DFT results

Compound	Symmetry	Case	Functional	Remark	Work function [eV]
Au3Ag (0001) surface	P6_3/mmc, No. 194	4.8 Å thick layer	MS0	doubtful	5.31
MgPtCuIn (110) surface	F-43m, No. 216	9.0 Å thick layer	r²SCAN+SOC	doubtful	4.13
Ca3Mg2Ga (100) surface	Cmmm, No. 65	8.0 Å thick layer	GGA-PBEsol	-	3.18
BaAg2VS4 (010) surface	I222, No. 23	10.5 Å thick layer	EV93	-	4.40
Fe2Ir (001) surface	C2/m, No. 12	17.5 Å thick layer	HSE	-	4.58
BaAuGa2	-	film with its surfaces parallel to the (001) planes, ~14 Å thick, indexed on the ordered crystal's axes, outermost Ga replaced by In	HSE	-	3.75
BaRu2Ge2 (010) surface	Fddd, No. 70	13.1 Å thick layer	r²SCAN+SOC	-	3.83
Ni3Sb (111) surface	Pm-3m, No. 221	4.2 Å thick layer	GGA-PBEsol	-	4.64
IrAg2CuAl4	P3m1	(11-20) surface, 10.5 Å film	GGA-PBEsol	doubtful: the cells may differ in a second way, such as a distortion that only some of them made, so their differences needn't come from the stated change	4.65
Ca4PtAu	P4/mmm	(101) surface, 8.1 Å film	vdW-DF-C09	-	1.82
Li2NbF6 (10-10) surface	P-31m, No. 162	12.8 Å thick layer	r²SCAN+rVV10	-	2.81
Sr5AgZn4 (110) surface	P4/mmm, No. 123	10.7 Å thick layer	GGA-PBEsol	-	2.70
BaSc2S3 (11-20) surface	P-3m1, No. 164	3.8 Å thick layer	r²SCAN	-	2.11
Ir3RhAl4	I4/mmm	(100) surface, 8.4 Å film	r²SCAN+SOC	-	5.07
PdAgSn2 (11-20) surface	P-3m1, No. 164	10.4 Å thick layer	HSE03	-	4.44
Y5NiAu4 (110) surface	P4/mmm, No. 123	7.5 Å thick layer	r²SCAN+rVV10	-	3.37
Nb2MoGa2 (101) surface	P4/mbm, No. 127	10.9 Å thick layer	optB88-vdW	-	4.24
Au4InGa2 (10-11) surface	R-3m, No. 166	10.9 Å thick layer	r²SCAN+SOC	-	4.55
ScAl2Si (100) surface	I-4m2, No. 119	5.8 Å thick layer	HISS	-	3.76
CuAl2Se4 (101) surface	I-42m, No. 121	19.1 Å thick layer	r²SCAN	-	5.99
RuCuZn2	Fm-3m	(110) surface, 8.3 Å film	N12	-	4.27
LaIrIn4 (001) surface	Pmma, No. 51	14.9 Å thick layer	r²SCAN+SOC	-	3.35
Ag5Sn (100) surface	Cmmm, No. 65	8.4 Å thick layer	r²SCAN+D3(BJ)	-	4.25
La3Zn2 (101) surface	I4/mmm, No. 139	3.7 Å thick layer	GGA-PBEsol	-	2.88